With PET-MAD-S 1.6 (machine-learned potential), we obtain for indium aluminum gallium nitride (InAlGaN₃) [#25] (2 + 2 superlattice) a formation energy per atom of -0.78 eV per atom. With r2SCAN meta-GGA, we obtain for HfCrCN [#156] (remark: not the ground state; doubtful: it includes the strain energy of another functional's geometry) a formation energy per atom of -0.57 eV per atom. With DFT (PBEsol), we obtain for the La-Th-Zn compound LaThZn₄ [#51] (2 + 2 superlattice) a formation energy per atom of -0.29 eV per atom. Calculations on RuPtNi2Si2Ge2 [Pm] (1 + 1 superlattice) with MACE-MPA-0 (machine-learned potential) yield a formation energy per atom of -0.44 eV per atom. Calculations on a two-dimensional crystal of Pt₃Se₄Te₂ with optB88-vdW (remark: doubtful: it includes the strain energy of another functional's geometry) yield a formation energy per atom of -0.27 eV per atom. With DFT (PBE), we obtain for AlGaAsSb [Pm] (1 + 1 superlattice) a formation energy per atom of -0.25 eV per atom. With DFT (PBE), we obtain for HfTiB2 [Pmc21] (remark: doubtful: it includes the strain energy of another functional's geometry) a formation energy per atom of -0.75 eV per atom. Calculations on OsAsP [#18] (2 + 2 superlattice) with PET-OMat-S (machine-learned potential) yield a formation energy per atom of -0.32 eV per atom.